Within r2SCAN, anhydrous ammonia phase I is found to have a volume of 7.8 Å³ per atom. Within r2SCANh, Li2BeCl4 [I-4, no. 82] is found to have a volume of 20.7 Å³ per atom. KLuMg2Pb2 [P4/nmm] was studied in r2SCAN, where its volume equals 29.1 Å³ per atom. Within r2SCAN, CsCr2As2 [I4/mmm] is found to have a volume of 27.4 Å³ per atom.